When C_O-Hᵢ in β-gallia [C2/m] (O site with 3 Ga ligands, mean bond length 1.91 Å, net spin moment 1 μB when the charge is 0 and 0 μB when it is -1) is calculated with DFT-HSE06 (remark: one charge is never the lowest (negative U); such energies were too low in their lab check), the vertical emission energy if radiative (electron capture at charge 0) is 0.60 eV and the vertical photoionization energy (electron release from charge -1) is 2.84 eV. We ran HISS on Co_Ti in anatase titanium(IV) oxide (total magnetic moment 1 μB for q = 0 and 2 μB for q = -1, metastable configuration at q = -1) (remark: the same atoms are lower as another defect; a lower electronic state was found; the host also self-traps holes; such values missed their lab check) and found that its vertical emission energy if radiative (hole capture at charge -1) is 0.47 eV and its vertical photoionization energy (hole release from charge 0) is 2.69 eV. We ran DFT-r2SCAN on As_Si-As_Si in diamond cubic elemental silicon (total spin moment of 1 μB in the +1 charge state and 0 μB in the 0 charge state) (remark: it has rearranged away from the named sites; the pair isn't bound at some charges; such energies were too low in their lab check) and found that its vertical emission energy if radiative (electron capture at charge +1) is 0.11 eV and its vertical photoionization energy (hole release from charge +1) is 0.67 eV. We ran HISS on Co_Si in 3C-carborundum [F-43m] (total magnetic moment 3 μB for q = 0 and 4 μB for q = -1, metastable configuration at q = 0) (remark: the spin is unsure; such values missed their lab check) and found that its vertical emission energy if radiative (electron capture at charge 0) is 1.36 eV, its vertical photoionization energy (electron release from charge -1) is 1.97 eV, its vertical emission energy if radiative (hole capture at charge -1) is 0.78 eV and its vertical photoionization energy (hole release from charge 0) is 1.40 eV.